Q: What does our DFT code (r2SCAN) give for SnS:Li (N_Li = 10^18.7 cm⁻³, T<sub>growth</sub> = 400 °C, anion share = 0.5)?
A: The decimal logarithm of the hole number density per cubic centimetre is 19.42, the acceptor energy level is 0.00141 eV, the decimal logarithm of the compensation charge density in cm⁻³ is 12.33, the decimal logarithm of the solubility in atoms per cubic centimetre is 20.15 and the supersaturation in energy terms is -0.331 eV.

Q: What does our DFT code (r2SCAN) give for zinc-doped GaSb containing 40 mol% AlSb, with a dopant concentration of 10^20.35 cm⁻³, after growth in 10^−4 bar of hydrogen at 695 °C and anion share 0.75 followed by annealing at 350 °C?
A: The decimal logarithm of the hole number density per cubic centimetre is 20.35, the decimal logarithm of the solubility in atoms per cubic centimetre is 20.73 and the supersaturation in energy terms is -0.275 eV.

Q: What does our DFT code (r2SCAN) give for GaAs, doped with 10^16.7 cm⁻³ Zn, grown at 1000 °C with anion share 0.4?
A: The decimal logarithm of the hole number density per cubic centimetre is 16.74, the decimal logarithm of the compensation charge density in cm⁻³ is 12.59, the decimal logarithm of the solubility in atoms per cubic centimetre is 20.71 and the supersaturation in energy terms is -1.71 eV.

Task: estimate the VASP (PBEsol) result for 4H-SiC, doped with 10^20.2 cm⁻³ Al, grown at 2200 °C with anion share 1 and 10^0 bar of hydrogen (remark: hydrogen from H2 or its compound with the anion, whichever gives it the lower chemical potential).
Answer: decimal logarithm of the hole number density per cubic centimetre 19.77, decimal logarithm of the compensation charge density in cm⁻³ 16.25 and supersaturation in energy terms -0.512 eV

Task: estimate the VASP (PBEsol with hybrid band edges) result for GaP:Mg (N_Mg = 10^17.3 cm⁻³, T<sub>growth</sub> = 600 °C, anion share = 0).
Answer: decimal logarithm of the hole number density per cubic centimetre 16.67, decimal logarithm of the compensation charge density in cm⁻³ 16.87 and supersaturation in energy terms 0.245 eV

Q: What does VASP (PBEsol) give for GaSb:Zn (N_Zn = 10^18.5 cm⁻³, T<sub>growth</sub> = 700 °C, anion share = 1)?
A: The decimal logarithm of the hole number density per cubic centimetre is 19.21, the acceptor energy level is 0.0105 eV and the supersaturation in energy terms is -1.02 eV.

Q: What does VASP (PBEsol with hybrid band edges) give for beryllium-doped GaP containing 20 mol% InP, with a dopant concentration of 10^17.7 cm⁻³, after growth in 10^−1 bar of hydrogen at 850 °C and anion share 0.25 followed by annealing at 550 °C?
A: The decimal logarithm of the hole number density per cubic centimetre is 17.64, the acceptor energy level is 0.0380 eV, the decimal logarithm of the compensation charge density in cm⁻³ is 13.65 and the supersaturation in energy terms is -0.569 eV.

Q: What does VASP (PBEsol with hybrid band edges) give for Ge:Ga (N_Ga = 10^20.17 cm⁻³, T<sub>growth</sub> = 700 °C)?
A: The decimal logarithm of the hole number density per cubic centimetre is 20.17, the acceptor energy level is 0.00817 eV, the decimal logarithm of the solubility in atoms per cubic centimetre is 20.49 and the supersaturation in energy terms is -0.206 eV.

Q: What does HSE06 defect energies with mass action give for WSe<sub>2</sub>-based alloy (WS<sub>2</sub> fraction: 20%, dopant: Nb, doping level: 10^20.7/cm³, growth temp.: 1100 °C, anion share: 0.65)?
A: The decimal logarithm of the hole number density per cubic centimetre is 20.70 and the supersaturation in energy terms is -0.171 eV.

Q: What does VASP (PBEsol with hybrid band edges) give for GaP grown in a hydrogen ambient (10^−1 bar, 900 °C, anion share 0.6) with Zn at a doping level of 10^19.2 cm⁻³ and given a post-growth anneal at 475 °C?
A: The decimal logarithm of the hole number density per cubic centimetre is 19.13, the decimal logarithm of the solubility in atoms per cubic centimetre is 19.59 and the supersaturation in energy terms is -0.103 eV.

Task: estimate the DFT code (r2SCAN) result for CdTe-based alloy (ZnTe fraction: 20%, dopant: As, doping level: 10^17.4/cm³, growth temp.: 420 °C, anion share: 0.2).
Answer: decimal logarithm of the hole number density per cubic centimetre 17.33 and supersaturation in energy terms -0.440 eV

Q: What does our DFT code (r2SCAN) give for beryllium-doped GaAs with a dopant concentration of 10^19.28 cm⁻³, grown at 550 °C with anion share 0.7 and a hydrogen partial pressure of 10^0 bar?
A: The decimal logarithm of the hole number density per cubic centimetre is 19.28, the decimal logarithm of the compensation charge density in cm⁻³ is 12.61 and the supersaturation in energy terms is -0.359 eV.

Task: estimate the DFT code (r2SCAN) result for InSe:Cd (N_Cd = 10^15 cm⁻³, T<sub>growth</sub> = 325 °C, anion share = 0.6).
Answer: decimal logarithm of the hole number density per cubic centimetre 15.00, acceptor energy level 0.0587 eV, decimal logarithm of the compensation charge density in cm⁻³ 12.72 and supersaturation in energy terms -0.193 eV

Task: estimate the VASP (PBEsol with hybrid band edges) result for SnSe:K (N_K = 10^17.65 cm⁻³, T<sub>growth</sub> = 475 °C, anion share = 1).
Answer: decimal logarithm of the hole number density per cubic centimetre 18.91, acceptor energy level 0.00335 eV, decimal logarithm of the compensation charge density in cm⁻³ 13.72 and supersaturation in energy terms -0.281 eV

Task: estimate the DFT code (r2SCAN) result for GaSb grown in a hydrogen ambient (10^−1 bar, 700 °C, anion share 0) with Ge at a doping level of 10^19.45 cm⁻³ and given a post-growth anneal at 450 °C.
Answer: decimal logarithm of the hole number density per cubic centimetre 19.86, decimal logarithm of the compensation charge density in cm⁻³ 13.95, decimal logarithm of the solubility in atoms per cubic centimetre 20.74 and supersaturation in energy terms -0.633 eV

Task: estimate the DFT code (r2SCAN) result for GaP-based alloy (GaAs fraction: 24%, dopant: Be, doping level: 10^19.5/cm³, growth temp.: 950 °C, anion share: 0.5).
Answer: decimal logarithm of the hole number density per cubic centimetre 19.50, acceptor energy level 0.0347 eV, decimal logarithm of the solubility in atoms per cubic centimetre 20.37 and supersaturation in energy terms -0.450 eV